## RbRuO₃ (space group R-3m, No. 166)
HSE06 results
DOS near E_F (about ±0.4 eV): 0.298 states/eV per atom

## MgLa₂N₂ (space group Fmmm, No. 69)
r2SCAN results
DOS near E_F (about ±0.4 eV): 0.341 states/eV per atom

## CdSnSe (space group P3m1)
r2SCAN results
DOS near E_F (about ±0.4 eV): 0.326 states/eV per atom
highest Gamma-point phonon wavenumber of the calculated cell: 138.8 cm^-1

## NbMo₂W (space group Ama2, No. 40)
HSE06 results
DOS near E_F (about ±0.4 eV): 0.535 states/eV per atom
highest Gamma-point phonon wavenumber of the calculated cell: 288.6 cm^-1
ΔH_mix relative to Nb₃W (Pm-3n) and Mo₃W (Pm-3n): -46.98 meV atom⁻¹

## Re4S4Te3Se (space group R3m), -0.5% biaxial strain in the (0001) plane
LDA results
DOS near E_F (about ±0.4 eV): 0.233 states/eV per atom
strain-induced change in total energy: 0.538 meV atom⁻¹
half-trace of the in-plane stress tensor (compression negative): -1.066 GPa

## Pd₃NaAg₂O₆ (space group P2/m, No. 10)
PBEsol results
DOS near E_F (about ±0.4 eV): 0.425 states/eV per atom
Hill shear modulus: 16.09 GPa
polycrystalline Young's modulus (Hill): 46.07 GPa
Hill-averaged Poisson ratio: 0.432
polycrystalline P-wave velocity: 4.439 km s⁻¹
transverse elastic wave velocity in the polycrystal: 1.538 km s⁻¹

## La3Y3Bi3Te2Se (space group Cm), at 1 GPa
HSE06 results
DOS near E_F (about ±0.4 eV): 0.383 states/eV per atom

## Pd₃Ag (space group Cmmm, No. 65)
r2SCAN+D3(BJ)-ATM results
DOS near E_F (about ±0.4 eV): 1.011 states/eV per atom

## Ca₄Sn₆AlZn (space group P1, No. 1)
HISS results
DOS near E_F (about ±0.4 eV): 0.362 states/eV per atom
ΔH_mix relative to Ca₂Sn₃Al (Cm) and Ca₂Sn₃Zn (Cm): 0.786 meV atom⁻¹

## WIrRh₂ (space group Cmcm, No. 63)
optB88-vdW results
DOS near E_F (about ±0.4 eV): 0.686 states/eV per atom

## HfScAu8Zn2 (space group P-1)
optPBE-vdW results
DOS near E_F (about ±0.4 eV): 0.360 states/eV per atom
ΔH_mix relative to HfAu₄Zn (C2/m) and ScAu₄Zn (C2/m): -3.026 meV atom⁻¹

## Sn4Se5S (space group P2/m)
HSE12s results
DOS near E_F (about ±0.4 eV): 0.318 states/eV per atom

## Ti2WMoS2Se6 (space group Pmm2), +2% biaxial strain in the (010) plane
LDA results
DOS near E_F (about ±0.4 eV): 0.609 states/eV per atom

## Pt₂SnPb (space group P-6m2, No. 187)
HSE06 results
DOS near E_F (about ±0.4 eV): 0.345 states/eV per atom
highest Gamma-point phonon wavenumber of the calculated cell: 182.8 cm^-1
ΔH_mix relative to PtSn (P63/mmc) and PtPb (P63/mmc): 13.54 meV atom⁻¹

## La4Ga3Si5 (space group Cm)
PBEsol results
DOS near E_F (about ±0.4 eV): 0.489 states/eV per atom
Hill shear modulus: 43.70 GPa
polycrystalline Young's modulus (Hill): 111.2 GPa
Hill-averaged Poisson ratio: 0.272
polycrystalline P-wave velocity: 4.897 km s⁻¹
transverse elastic wave velocity in the polycrystal: 2.741 km s⁻¹

## B2 CaPd
mBEEF results
DOS near E_F (about ±0.4 eV): 0.337 states/eV per atom

## TaV₄ (space group I4/m, No. 87)
PBEsol results
DOS near E_F (about ±0.4 eV): 1.548 states/eV per atom
Hill shear modulus: 34.42 GPa
polycrystalline Young's modulus (Hill): 97.56 GPa
elastic tensor component C11: 247.1 GPa
elastic tensor component C12: 190.0 GPa
elastic tensor component C13: 151.6 GPa

## Pt₄Al₃Ga (space group Im-3m, No. 229)
HSE06 results
DOS near E_F (about ±0.4 eV): 0.274 states/eV per atom
highest Gamma-point phonon wavenumber of the calculated cell: 267.0 cm^-1

## MoW3Ir2Ni2 (space group Fmm2)
PBEsol results
DOS near E_F (about ±0.4 eV): 0.700 states/eV per atom
Hill shear modulus: 145.2 GPa
polycrystalline Young's modulus (Hill): 377.9 GPa
highest Gamma-point phonon wavenumber of the calculated cell: 241.9 cm^-1
ΔH_mix relative to Mo₂IrNi (Pmmm) and W₂IrNi (Pmmm): -2.212 meV atom⁻¹
Hill-averaged Poisson ratio: 0.301

## Ba₄NiPt (space group P2/m, No. 10)
PBEsol results
DOS near E_F (about ±0.4 eV): 0.625 states/eV per atom
highest Gamma-point phonon wavenumber of the calculated cell: 112.3 cm^-1
ΔH_mix relative to Ba₂Pt (R-3m) and Ba₂Ni (R-3m): 3.733 meV atom⁻¹

## In₆NPSb₄ (space group Pmm2, No. 25)
SOGGA results
DOS near E_F (about ±0.4 eV): 0.130 states/eV per atom

## A15 V₃Pd
LDA results
DOS near E_F (about ±0.4 eV): 1.309 states/eV per atom

## TiAg (space group P4/mmm, No. 123)
r2SCAN results
DOS near E_F (about ±0.4 eV): 1.179 states/eV per atom
highest Gamma-point phonon wavenumber of the calculated cell: 262.7 cm^-1

## Ti₂VAlC₂ (space group P3m1, No. 156)
WC results
DOS near E_F (about ±0.4 eV): 0.382 states/eV per atom